DFT results

[r²SCAN] monoclinic hafnium oxide, V_O-W_Hf, on a 3-coordinated O (⟨O–Hf⟩ = 2.08 Å), M = 2 μB (q = +2) and 1 μB (q = +1), metastable structure at q = +2, +1 (remark: the host also self-traps holes; such energies were too low in their lab check): Eem for hole capture at q = +1 (vertical, if radiative) = 1.68 eV, vertical optical ionization energy, hole to the valence band, initial charge state +2 = 3.49 eV
[HISS] 4H-silicon carbide in P6₃mc, Cᵢ-Cᵢ, spin magnetic moments of 0 and 1 μB in charge states +2 and +1, respectively (remark: such values missed their lab check): photon energy of vertical emission on electron capture at charge +2, if radiative = 2.44 eV, vertical optical ionization energy, hole to the valence band, initial charge state +2 = 1.24 eV
[HISS] Si (silicon), Ga_Si-Au_Si, spin magnetic moments of 1 and 2 μB in charge states +1 and 0, respectively (remark: the spin is unsure; such values missed their lab check): photon energy of vertical emission on electron capture at charge +1, if radiative = 1.07 eV, vertical defect-to-conduction-band transition energy, initial charge 0 = 1.28 eV, Eem for hole capture at q = 0 (vertical, if radiative) = 0.14 eV, vertical optical ionization energy, hole to the valence band, initial charge state +1 = 0.36 eV
[HSE06] alpha-alumina in R3̄c, V_O-Y_Al, spin magnetic moments of 0 and 1 μB in charge states +2 and +1, respectively, metastable in charge state +1 (remark: such energies were too low in their lab check): photon energy of vertical emission on electron capture at charge +2, if radiative = 2.90 eV, vertical defect-to-conduction-band transition energy, initial charge +1 = 5.82 eV, Eem for hole capture at q = +1 (vertical, if radiative) = 2.30 eV, vertical optical ionization energy, hole to the valence band, initial charge state +2 = 5.21 eV